When the reaction Ru(chd)(CO)2* → Ru(chd)(CO)* + CO* on Ru/Si-terminated CsCl-type RuSi(110) (chd: 1,3-cyclohexadiene) is calculated with rev-vdW-DF2 (remark: this method missed its lab check), the activation energy from the adsorbed reactant is 0.14 eV.